* RbKZn2P2 (P-3m1), (11-20) surface, 10.1 Å film: DFT (PBEsol) electron affinity 2.54 eV
* Be<sub>2</sub>SeTe (No. 122), selenium-site phosphorus (PSe), on 1 of 16 sublattice sites: DFT (r2SCAN) lattice parameter along the a axis 5.402 Å, c 10.81 Å, ⟨d<sub>NN</sub>⟩ (dopant site, 4-fold coordination) 2.138 Å, relative change in volume per atom -0.430 %
* In<sub>2</sub>GaTe<sub>3</sub> (No. 164), neutral tellurium antisite on the gallium site (TeGa), 24-atom supercell: optB86b-vdW (remark: doubtful) D(E) averaged from about 0.4 eV below to about 0.4 eV above E<sub>F</sub> 0.451 states/eV per atom
* TiPt<sub>5</sub>Au<sub>3</sub> (No. 44): HISS calculated band gap E<sub>g</sub> 0.00 eV
* WAs<sub>2</sub> (No. 12), tungsten-site lithium (LiW), on 1 of 12 sublattice sites: TM D(E) averaged from about 0.4 eV below to about 0.4 eV above E<sub>F</sub> 0.372 states/eV per atom
* AgInSeSO8 (Cm): MACE-MPA-0 (machine-learned potential) maximum zone-centre phonon frequency ω<sub>max</sub> of the modelled cell 1128 cm⁻¹, AgInSe<sub>2</sub>O<sub>8</sub>–AgInS<sub>2</sub>O<sub>8</sub> mixing energy (C2/m endmembers as reference) 4.807 meV per atom
* PdAu<sub>8</sub> (No. 139): DFT (r2SCAN) D(E) averaged from about 0.2 eV below to about 0.2 eV above E<sub>F</sub> 0.273 states/eV per atom
* Rb<sub>2</sub>AgCoCl<sub>6</sub> (No. 225): hybrid DFT (HSE06) calculated maximum bandgap in the neighbourhood of the Fermi energy 2.174 eV, calculated E<sub>gap</sub> (HOMO-LUMO) 2.174 eV
* Ca<sub>2</sub>Zn<sub>4</sub>GeSi<sub>3</sub> (No. 21), silicon-site gallium (GaSi) (5-fold site), on 1 of 9 sublattice sites: DFT (r2SCAN) D(E) averaged from about 0.4 eV below to about 0.4 eV above E<sub>F</sub> 0.188 states/eV per atom
* Cu<sub>7</sub>Si (No. 225), neutral copper vacancy defect (VCu) (next to 10 Cu and 2 Si), 32-atom supercell: DFT (PBEsol) D(E) averaged from about 0.4 eV below to about 0.4 eV above E<sub>F</sub> 0.290 states/eV per atom
* IrSbP (No. 14), (010) surface, 12.3 Å thick film: DFT (r2SCAN) average nearest-neighbor distance 2.392 Å, height difference between the highest and lowest nuclei in the film 11.06 Å, minimum distance between any two atoms 2.220 Å
* Sr<sub>5</sub>Ag<sub>2</sub>Zn (No. 69): r2SCAN+SOC D(E) averaged from about 0.4 eV below to about 0.4 eV above E<sub>F</sub> 0.754 states/eV per atom